Calculated properties

bare Cu(111) slab, reaction C6H5S* + H2O → PhSH + OH* at a full inhibitor layer of benzenethiol (bound by PhSH → C6H5S* + ½ H2; 5.4 per nm²), 1.48 nm² cell, gas at 10 Pa | transition-state theory on rev-vdW-DF2//r2SCAN+rVV10 (remark: r2SCAN+rVV10 missed its lab check on layers' densities and losses; includes a rearrangement of the surface; the loss may only thin the layer) | base-10 logarithm of the per-site net rate in s⁻¹ at 150 °C, assuming no competing reactions -6.8 | base-10 logarithm of the per-site net rate in s⁻¹ at 250 °C, assuming no competing reactions -5.2 | base-10 logarithm of the per-site net rate in s⁻¹ at 350 °C, assuming no competing reactions -4.1 | base-10 logarithm of the per-site net rate in s⁻¹ at 450 °C, assuming no competing reactions -3.3
a-SiO2 in the dried state (surface concentration of free OH: 1.4/nm²) with Si sites that are strained and exposed, reaction [C6H5N]H* + Ru(EtCp)2 → [C6H5N]Ru(EtCp)* + EtCpH (Ru(EtCp)2 = bis(ethylcyclopentadienyl)ruthenium) at a full inhibitor layer of aniline (bound by aniline → C6H6N* + H*; 1.4 per nm²), less one molecule per cell,, 1.45 nm² cell, gas at 10 Pa | transition-state theory on HSE06-D3(BJ)//r2SCAN+rVV10 (remark: not checked against measurements; crowded by its periodic images; one patch of a glass that a learned potential made; the slab has a lower form; with estimated vibrations) | base-10 logarithm of the per-site net rate in s⁻¹ at 150 °C, assuming no competing reactions -27.5 | base-10 logarithm of the per-site net rate in s⁻¹ at 250 °C, assuming no competing reactions -22.8 | base-10 logarithm of the per-site net rate in s⁻¹ at 350 °C, assuming no competing reactions -19.6